Calculated properties

We ran r2SCAN meta-GGA on Ti$_{3}$NbFe$_{2}$ in P4/mmm, tetragonal and found that its local magnetic moment on Fe is 1.17 μB.
We ran r2SCAN meta-GGA on VGeSi in P3212 and found that its local magnetic moment on V is 0.30 μB.
When FeNiRh$_{2}$ in P4/mmm, tetragonal is calculated with r2SCAN meta-GGA, the local magnetic moment on Fe is 3.31 μB, the local magnetic moment on Ni is 0.84 μB and the local magnetic moment on Rh is 0.75 μB.
When LaZr$_{4}$Zn$_{5}$ in P4/mmm, tetragonal is calculated with r2SCAN meta-GGA, the local magnetic moment on La is 0.08 μB.
When ZrTi$_{4}$Fe$_{5}$ in P4/mmm, tetragonal is calculated with r2SCAN meta-GGA, the local magnetic moment on Zr is -0.52 μB.
We ran r2SCAN+U on BaEu2VO5 in Immm and found that its local magnetic moment on Eu is 6.37 μB and its local magnetic moment on V is 1.36 μB.
We ran r2SCAN meta-GGA on ScCo8 in I4/mmm and found that its local magnetic moment on Sc is -0.34 μB.
When Tl$_{3}$Mn$_{2}$ZrTe$_{6}$ in C2/m, monoclinic is calculated with r2SCAN+rVV10, the local magnetic moment on Mn is 4.36 μB and the local magnetic moment on Zr is 0.12 μB.